First-principles data

With revTPSS, we obtain for the (100) facet of ordered CdSe0.5S0.5 in Pmn21, no. 31 (film 8.6 angstroms in thickness) an ionisation energy of 5.89 eV.
With GGA-PBEsol, we obtain for the (111) facet of body-centered cubic Au (film 9.4 angstroms in thickness) an average nearest-neighbor distance of 2.714 angstrom, an extent of the slab's atomic coordinates along the surface normal of 8.016 angstrom and a shortest interatomic distance of 2.667 angstrom.
Calculations on GeHfO8TiZr in Pm, no. 6 with PBE+U yield an electron band mass of 1.59 m0.
Calculations on the (11-20) facet of ordered Cd0.5Hg0.5S0.5Se0.5 in R3m, no. 160 (film 6.4 angstroms in thickness) with PET-OMat-S (machine-learned potential) yield a specific surface energy of 0.24 J m⁻².